Computed values

With RPBE, we obtain for interstitial P at the Σ7 (321)[-111] symmetric tilt grain boundary in bcc W (one P atom per 0.38 nm² of boundary, pulled along its normal at 0 K with the lateral lattice held, 60-site bicrystal 5.5 Å across at its narrowest with boundaries 13 Å apart) (remark: not checked against measurements; too small to tell from the scatter between runs) a theoretical tensile strength change compared with the solute-free boundary of -4.2 %.
Calculations on bromine hopping between interstitial positions in β-silicon nitride (path: the lowest for long-range travel along one line, charge +1) with hybrid DFT (HSE06) (remark: not checked against measurements) yield a lowest principal value of the migration dipole tensor, P$_{saddle}$ − ⟨P$_{ground}$⟩ with the ground state averaged over its orientations (positive when it dilates the lattice) of -14.0 eV, an intermediate principal value of the saddle-point elastic dipole tensor relative to the orientation-averaged ground state (positive = expansive) of -0.5 eV and a highest principal value of the activation elastic dipole tensor (saddle point minus orientation-averaged ground state, positive for expansion) of 7.2 eV.